{"formula": "YCl₃ (yttrium chloride)", "case": "nanosheet, biaxially strained in plane by +0.75%", "xc": "DFT-PBE", "computed E_g [eV]": 5.15}
{"formula": "Hg₄MgSeTe₄", "sg": "I4̄, #82", "case": "uniaxial strain ∥ [110]: +0.75%", "xc": "DFT-PBE", "computed E_g [eV]": 0.00}
{"formula": "Ti-Ta-Al compound TiTaAl₆", "sg": "C2/m, #12", "case": "(001) in-plane biaxial strain of +1%", "xc": "PET-OMat-S (machine-learned potential)", "energy difference ΔE with respect to the unstrained lattice [meV per atom]": 2.134, "mean in-plane stress σ_∥ (positive = tensile) [GPa]": 2.168}
{"formula": "strontium tin titanium oxide SrSnTi₂O₆", "sg": "P4/mmm, #123", "xc": "SevenNet-0 (machine-learned potential)", "average volume per atom [Å³ per atom]": 12.3}